Computed values

With DFT-r2SCAN, we obtain for the (1 0 0) facet of Al<sub>4</sub>Au<sub>3</sub>Si<sub>2</sub>Th<sub>2</sub> [Cmmm, #65] an electron work function of 4.2 eV.